First-principles data

* Ag1 Mo5 Nb1 Pt1 in Pmm2, neutral Mo antisite on the Ag site (Mo_Ag), 32-atom host supercell, chemical potentials taken from the elemental phases: SOGGA11 (remark: doubtful: it includes the strain energy of another functional's geometry) E_form -1.52 eV
* C3 Nb2 Zr1 in Immm, neutral C vacancy (V_C) (site 1 of 2), 30-atom host supercell, chemical potentials taken from the elemental phases: DFT (PBEsol) E_form 0.12 eV
* CdHg2ZnTe4 in P-42m, neutral Cd vacancy, 32-atom cell, from the pure elements: PBEsol+D3(BJ) (remark: doubtful: it includes the strain energy of another functional's geometry) E_form 1.95 eV
* Hg2 Se1 Te3 Zn2 in Pm, neutral Zn vacancy (V_Zn) (site 2 of 4), 32-atom host supercell, chemical potentials taken from the elemental phases: MACE-MPA-0 (machine-learned potential) E_form 1.26 eV
* Pt6 V1 Zr1 in P4/mmm, neutral vanadium vacancy (Vac_V), 32-atom host supercell, chemical potentials taken from the elemental phases: DFT (PBEsol) E_form 1.35 eV
* Co5 Fe2 Ni5 in C2/m, neutral H at an interstitial site (H_i), 36-atom host supercell, chemical potentials taken from the elemental phases: MACE-MPA-0 (machine-learned potential) E_form -0.01 eV
* Cl6 Fe1 Fr2 Na1 in Fm-3m, neutral Cl vacancy (V_Cl), 30-atom host supercell, chemical potentials taken from the elemental phases: DFT (PBEsol) E_form 1.30 eV
* Ga2 N4 Sn1 Zn1 in I-4, neutral Sn antisite on the Zn site (Sn_Zn), 40-atom host supercell, chemical potentials taken from the elemental phases: r²SCAN+D3(BJ) E_form 3.34 eV